Calculated properties

| compound | symmetry | case | functional | result |
|---|---|---|---|---|
| Ta4C3N | No. 221 | (100) face | RPBE | RPBE-calculated carbon adsorption energy ΔE_C* 2.75 eV |
| In25Se24 | No. 12 | - | r²SCAN+rVV10 | net magnetization 0.00 μB per atom |